1. InTeS2(10-10) (#166), 6.5 Å thin film: LDA work function Φ 5.2 eV
2. iron (Fe) (#166), (0001) surface, 7.7 Å thin film: r2SCAN (remark: doubtful) work function Φ 5.2 eV [lab value: Fe (α): work function = 4.5 eV (Richardson value, thermionic emission)]
3. AuZr8(110) (#139), 13.5 Å thin film: PBEsol work function Φ 4.1 eV
4. In2Au5Sb2(10-11) (#164), 13.7 Å thin film: PBEsol work function Φ 4.6 eV
5. Ag2PdSn (P-6m2), (11-20) surface, 4.5 Å film: r2SCAN work function Φ 4.4 eV
6. Zn5Co2La, (010)-oriented film, about 7 Å thick, orientation given in the ordered crystal's axes, with silver in place of the outermost zinc: HSEsol work function Φ 4.0 eV
7. Sc5Pt4Zn (P4/mmm), (110) surface, 9.4 Å film: HSE06 work function Φ 3.7 eV
8. Ti4C2SSe(11-20) (#187), 8.0 Å thin film: r2SCAN work function Φ 3.9 eV
9. Heusler Pd2MgSb(110), 6.8 Å thin film: HSE06 work function Φ 4.5 eV
10. fluorite-type PtAl2 (Fm-3m), (311) surface, 14.2 Å film: PBEsol work function Φ 4.4 eV
11. Al6Cu2CoRu(11-20) (#156), 4.1 Å thin film: r2SCAN work function Φ 4.5 eV
12. Cr2NbSe6, neutral Se vacancy defect (next to 2 Cr and 1 Nb) in a sheet, 27-atom supercell: HSE06 (remark: doubtful: this k-mesh is coarse for a metal) work function Φ 5.5 eV
13. BiSnIn(11-20) (#156), 3.4 Å thin film: r2SCAN work function Φ 4.2 eV
14. PtFe3(100) (#139), 7.3 Å thin film: HISS (remark: doubtful: the run may have ended in a false, metastable or unconverged electronic or spin state) work function Φ 4.3 eV
15. Zn6IrCa2(0001) (#164), 17.9 Å thin film: optPBE-vdW work function Φ 4.2 eV
16. Pt2Pd3Cu (P4/mmm), (110) surface, 3.9 Å film: PBEsol work function Φ 5.4 eV